DFT results

With optB88-vdW, we obtain for Ni2In-type SrF2 (remark: doubtful: it includes the strain energy of another functional's geometry) a relative energy (fluorite-type polymorph taken as zero) of 127.6 meV/atom. With PET-MAD-S 1.6 (machine-learned potential), we obtain for CaF2 [Pnnm, no. 58] a relative energy (fluorite-type polymorph taken as zero) of 87.19 meV/atom. With optB88-vdW, we obtain for cubic BaF2 [Fm-3m] (started as C2/m) a relative energy (fluorite-type polymorph taken as zero) of 0.000 meV/atom.